| compound | symmetry | case | functional | nearest-neighbour Ru–O distance, charge state +5 [angstrom] | nearest-neighbour Ru–O distance, charge state +4 [angstrom] | nearest-neighbour Ru–O distance, charge state +3 [angstrom] | nearest-neighbour Ru–O distance, charge state +2 [angstrom] | nearest-neighbour Ru–O distance, charge state +1 [angstrom] | nearest-neighbour Ru–O distance, charge state 0 [angstrom] |
|---|---|---|---|---|---|---|---|---|---|
| ZrSiO4 | I41/amd | interstitial Ru | r2SCAN meta-GGA | 1.81 | 1.97 | 2.01 | 2.05 | 2.06 | 2.03 |